First-principles data

- tetragonal Mn₅Ir₄ (space group I4/mmm), pressure: 12 GPa: DFT (PBEsol) (remark: not the ground state) lattice constant a 7.689 Å, lattice constant c 3.586 Å, density 16.35 g/cm³, mean distance to the nearest neighbour 2.473 Å, shortest distance from Ir to its first shell of neighbours 2.549 Å, longest distance from Ir to its first shell of neighbours 2.597 Å
- cubic WMo (space group Fd3̄m): DFT (r2SCAN) lattice constant a 6.319 Å, density 14.73 g/cm³, mean distance to the nearest neighbour 2.736 Å
- tetragonal VAu (space group P4/mmm), uniaxially strained by +3% along [001]: DFT (r2SCAN) (remark: doubtful) lattice constant a 2.689 Å, lattice constant c 4.223 Å, mean distance to the nearest neighbour 2.689 Å, shortest distance from Au to its first shell of neighbours 2.689 Å, mean transverse strain -1.271 %
- monoclinic TaNb₃As₂N₂ (space group Cm), pressure: 3 GPa: DFT (r2SCAN) lattice constant a 11.35 Å, lattice constant b 3.110 Å, lattice constant c 6.540 Å, density 9.523 g/cm³, mean distance to the nearest neighbour 2.337 Å, shortest distance from N to its first shell of neighbours 2.238 Å